{"compound": "Pb6SeS3Te2", "space_group": "C2", "method": "r2SCAN", "remark": "doubtful", "mean electron effective mass [electron masses]": 0.17}
{"compound": "Rh2CuSi", "space_group": "Fm-3m", "system": "Mn-on-Cu substitution (MnCu), 1 in 8", "method": "r2SCAN+rVV10", "substitution energy [eV]": -0.78}
{"compound": "PtS", "space_group": "P4_2/mmc", "system": "Mo-on-Pt substitution (MoPt), 1 in 16", "method": "r2SCAN", "remark": "doubtful: the cell's symmetry or starting geometry may have kept it from a lower structure", "lattice constant a [Å]": 3.497, "lattice constant c [Å]": 6.093, "mean distance from the doped site to its 4 nearest neighbours [Å]": 2.390, "change in volume per atom [%]": -0.205}
{"compound": "Ta3W2Mo(010)", "space_group": "Cmmm", "system": "20.3 Å film", "method": "AM05", "work function [eV]": 4.31}